{"compound": "InSe", "system": "sheet, +1.6% uniaxial strain along a shortest lattice vector", "method": "PBE0@PBE", "calculated direct band gap [eV]": 2.821}
{"compound": "YSiO", "space_group": "R-3m", "method": "SevenNet-0 (machine-learned potential)", "remark": "without LO-TO splitting", "highest optical phonon frequency at Γ [cm-1]": 372}
{"compound": "MnPtCo4", "space_group": "Cmmm", "method": "hybrid DFT (HSE06)", "calculated band gap [eV]": 0.00}
{"compound": "V3SeS", "space_group": "Cmcm", "method": "DFT (r2SCAN)", "remark": "doubtful", "density of states within about 0.2 eV of the Fermi energy [states/eV per atom]": 0.634}